Simulation summary

Within HSE06 + spin-orbit coupling, the Al₀.₃₁₂₅Ga₀.₆₈₇₅N/In₀.₁₂₅Al₀.₆₂₅Ga₀.₂₅N heterojunction, strained to GaN (0001) (remark: this method failed a lab check: barrier for holes) is found to have a hole barrier from the first layer into the second of 0.038 eV. Within HSE06 + spin-orbit coupling, the Zn₀.₀₆₂₅Mg₀.₉₃₇₅S/In₀.₅₆₂₅Al₀.₁₂₅Ga₀.₃₁₂₅P heterojunction, strained to Ge (110) is found to have a hole barrier from the first layer into the second of -2.023 eV, a calculated first layer's gap of 4.373 eV and a calculated second layer's gap of 2.006 eV. Within a dielectric-dependent hybrid + spin-orbit coupling, the Ba₀.₅Pb₀.₅TiO₃/BaTiO₃ heterojunction, strained to BaTiO₃ (001) is found to have a hole barrier from the first layer into the second of 0.615 eV, a calculated first layer's gap of 2.590 eV and a calculated second layer's gap of 3.187 eV. the β-In₀.₂₅Ga₁.₇₅O₃/β-AlIn₀.₂₅Ga₀.₇₅O₃ heterojunction, strained to β-Ga₂O₃ (−201) was studied in a dielectric-dependent hybrid + spin-orbit coupling (remark: this method failed a lab check: barrier for holes), where its hole barrier from the first layer into the second equals 0.215 eV.